Computed values

* Cd$_3$Be$_3$S$_2$Se$_4$ (P3m1, No. 156): DFT (PBEsol) calculated bandgap energy 1.06 eV
* ordered AlP$_{0.75}$As$_{0.25}$ (P$\bar{4}$m2, No. 115), uniaxial strain ∥ [100]: -1.6%: MN12-SX calculated bandgap energy 2.01 eV
* Ca$_3$Mg$_3$Ga$_2$ (P$\bar{6}$2m, No. 189): EV93 calculated bandgap energy 0.00 eV
* Ag$_2$CdGeTe$_4$ (I$\bar{4}$2m, No. 121): hybrid DFT (HSE06) calculated bandgap energy 0.53 eV
* Nb$_2$O$_2$IBr$_3$ (P1, No. 1): r²SCAN+D3(BJ) calculated bandgap energy 1.04 eV
* W (Pm-3n), +1% uniaxial strain along [110]: hybrid DFT (HSE06) calculated bandgap energy 0.00 eV; vs experiment: unstrained W (β, Pm-3n): band gap = 0 eV (a metal, no gap)
* Ni2PdS4 (Cmmm): DFT (PBEsol) calculated bandgap energy 0.00 eV
* Rb2SeI4 (I4/mmm), on the lattice of K2SeI4: AK13 calculated bandgap energy 2.05 eV
* Ag$_2$PtPd (P4/mmm, No. 123): HSEsol calculated bandgap energy 0.00 eV
* Be$_3$ZnSeTe$_3$ (R3m, No. 160): r²SCAN+rVV10 calculated bandgap energy 1.80 eV
* GdPt$_5$Al$_2$ (I4/mmm, No. 139): DFT (r2SCAN) calculated bandgap energy 0.00 eV
* ScAgTe$_2$ (R3m, No. 160): B1WC calculated bandgap energy 1.11 eV